DFT results

Crystal	Case	Theory	Remark	Result
adsorbed PF<sub>3</sub> on Rh(211)	-	detailed balance with unit sticking on rev-vdW-DF2	this method missed its lab check on binding energies	log10 k<sub>des</sub>(200 °C) in s⁻¹ -2.3; log10 k<sub>des</sub>(300 °C) in s⁻¹ 0.9; log10 k<sub>des</sub>(400 °C) in s⁻¹ 3.1
aqueous-phase reaction between H<sub>2</sub>O<sub>2</sub> and SiH<sub>3</sub>(GeH<sub>3</sub>) forming H<sub>2</sub>O and SiH<sub>2</sub>(OH)(GeH<sub>3</sub>)	undissociated solutes at 1 mol L⁻¹ in pure water, no explicit solvent molecules	ωB97M-V/SMD//B3LYP-D4	checked against only a few measurements	ΔG at 25 °C -407.2 kJ mol⁻¹; electronic reaction energy ΔE -424.7 kJ mol⁻¹